First-principles data

Calculations on Sn_{Al} in AlGa3O6 (R3) (site fraction 1/4) with PBEsol (remark: doubtful) yield a substitution energy of 5.84 eV.

Calculations on Ti substituting for Y in beta-Y2Si2O7 (C2/m) (1 in 8) with PBE yield a substitution energy of 2.96 eV.